DFT results

DFT (PBEsol) run on monoclinic Pd4Au3In2 (space group C2/m) finished: N(E) within ~0.4 eV of EF = 0.344 states/eV per atom, G_Hill = 38.68 GPa, Young's modulus E in the Hill approximation = 107.6 GPa, VRH Poisson's ratio = 0.391, longitudinal sound velocity vl (polycrystalline) = 3.932 km s⁻¹, aggregate shear-wave velocity VS = 1.662 km s⁻¹
HSEsol run on tetragonal TlCuS (space group P4/nmm), free-standing 2D crystal, number of layers: 2 finished: calculated band gap Eg = 1.0 eV
DFT (LDA) run on Mg2Rh (space group I4/mmm), neutral Rh vacancy, 27-atom cell finished: N(E) within ~0.4 eV of EF = 0.364 states/eV per atom
r2SCAN+D4 run on orthorhombic Bi3Sb3O3AsS5 (space group Cmm2), dopant pair: middle finished: calculated gap between the highest occupied and lowest unoccupied levels = 0.000 eV
vdW-DF-cx run on AgAlSnSe4 (space group Imma) (remark: doubtful: it includes the strain energy of another functional's geometry) finished: heat of formation = -0.5 eV per atom
r2SCAN+D4 run on rhombohedral CdZn2S2Se (11-20) (space group R3m), film thickness 5.9 Å finished: ionization energy = 6.2 eV
MS0 run on monoclinic InAlGa6Sb8 (space group Pm), small pair separation (remark: doubtful: it includes the strain energy of another functional's geometry) finished: E(pair) − E(isolated defects) = 0.007 eV
hybrid DFT (HSE06) run on triclinic Cs3Li3Fe3AsS5 (space group P-1), small pair separation finished: calculated largest eigenvalue gap in the neighborhood of the Fermi level = 0.655 eV, calculated gap between the highest occupied and lowest unoccupied levels = 0.655 eV, cell spin magnetic moment = 24 μB, largest local spin magnetic moment μ_spin = 3.552 μB
rVV10 run on orthorhombic ScInS3 (space group Cmc21) finished: calculated direct band gap = 1.505 eV
MACE-MPA-0+D3(BJ) (machine-learned potential) run on monoclinic Rb8SeSTe2 (space group P2/m) finished: heat of formation = -1.0 eV per atom
hybrid DFT (HSE06) run on MgHgSe2 (space group Cm), (010) surface, 10.7 Å film finished: surface energy σ = 0.3 J m⁻²
DFT (r2SCAN) run on Ta5W4Zn, slab model of the (101) surface, approximately 13 Å thick, {510} in cubic notation, with vanadium replacing the outermost tantalum finished: calculated band gap Eg = 0.0 eV